Computed values

Pb3GeSn2 (P3m1) (at 6 GPa) was studied in PBE, where its atomic volume equals 32.8 Å3/atom.

RbAlH4 (I-4m2) was studied in PET-OMAD-S (machine-learned potential), where its atomic volume equals 16.5 Å3/atom.

Within PBE, ScB2N3 (P3m1) is found to have an atomic volume of 8.5 Å3/atom.

Ta2NbCN2 (Pm) (+2.25% uniaxial strain along [010]) was studied in PBE, where its atomic volume equals 12.0 Å3/atom.